Simulation summary

formula & symmetry & system & functional & remark & result \\
\hline
TiVSe2Te2 & - & sheet, -1% biaxial strain in its plane & DFT (LDA) & doubtful & work function Φ 4.74 eV \\
PbSrSn2O6 (lead strontium tin oxide) & P-6m2 & external pressure of 1.5 GPa & DFT (r2SCAN) & - & ΔV/V -1.793 % \\
TaNbMo2S8 (tantalum niobium molybdenum sulfide) & Pm & uniaxial [010] strain of -1.2% & r2SCAN+D3(BJ) & - & calculated energy band gap 0.00 eV \\
Y3Sc2InN6 (yttrium scandium indium nitride) & Cm & - & DFT (LDA) & doubtful: it includes the strain energy of another functional's geometry & heat of formation -1.83 eV atom⁻¹ \\
Mg3ZnO4 & P4/mmm & at 2.5 GPa & MACE-MPA-0+D3(BJ) (machine-learned potential) & without LO-TO splitting & highest Γ-point phonon frequency 577 cm^-1 \\
YMnCo intermetallic & Imma & (001) biaxial strain, ε = -2% & DFT-PBEsol & - & calculated energy band gap 0.00 eV \\
TiNbCo4 intermetallic & F-43m & - & DFT-PBEsol & - & density of states N(E) averaged over approximately EF ± 0.2 eV 1.507 states/eV per atom \\
GaAlO3 (gallium aluminum oxide) & R32 & (11-20) biaxial strain, ε = -1.2% & DFT-PBEsol & doubtful & orientationally averaged effective hole mass (harmonic average) 1.557 m_e \\